1. C13H13N5S (P-1): r2SCAN + spin-orbit coupling valence-band spin-splitting energy 0.00 meV, spin-splitting coefficient αVB 0.00 eV Å, conduction-band spin splitting 0.00 meV, conduction-band spin-splitting constant α 0.00 eV Å
2. BaTa(PO4)2 (C2/m): r2SCAN meta-GGA electron effective mass along [010] 3.8 m_e, effective electron mass at 3° to the a* axis 4.2 m_e, effective mass mn* for electrons 3° away from the c axis 8.6 m_e
3. strontium rhodium nitride (Sr2RhN2) (I4/mmm): r2SCAN meta-GGA Im ε_inter at ħω = 0.5 eV 13, Im ε_inter at ħω = 0.75 eV 3.1, Im ε_inter at ħω = 1 eV 2.8, Im ε_inter at ħω = 1.25 eV 2.5, Im ε_inter at ħω = 1.5 eV 2.4, Im ε_inter at ħω = 2 eV 5.2
4. YBi3Ru4O14 (R-3m): r2SCAN meta-GGA bulk-to-shear modulus ratio 2.14, P-wave velocity VP 6.16 km/s, transverse speed of sound 3.31 km/s, vm 3.69 km/s, Debye temperature 476 K, lower limit of lattice thermal conductivity 1.3 W/(m K)
5. tulameenite (FePt2Cu): r2SCAN meta-GGA average interband ε₂ between 800 and 2500 nm 31
6. CaInGaSn (Pmmm): r2SCAN meta-GGA Vzz(Sn) 14.6 ×10²¹ V/m², Sn-site field-gradient asymmetry parameter 0.24
7. sodium lithium vanadium selenide (NaLi2VSe4) (I-42m): r2SCAN+rVV10 me* 1.80 m_e
8. Ce-Pt-In compound Ce3PtIn11 (P4/mmm): r2SCAN meta-GGA nearest-neighbour Pt–In distance 2.80 Å, NN In–In separation 3.01 Å, nearest-neighbour Ce–In distance 3.26 Å